| compound | case | method | lattice constant a [Å] | lattice constant c [Å] | density [g/cm³] | mean distance to the nearest neighbour [Å] | shortest distance from O to its first shell of neighbours [Å] | longest distance from O to its first shell of neighbours [Å] | measured |
|---|---|---|---|---|---|---|---|---|---|
| α-quartz silica | +3% (0001) biaxial strain | DFT (PBE) | 5.180 | 5.482 | 2.349 | 1.627 | 1.627 | 1.628 | unstrained SiO2 (α-quartz (low quartz), P3121): density = 2.65 g/cm³; unstrained SiO2 (α-quartz, P3121): a = 4.913, c = 5.405 Å |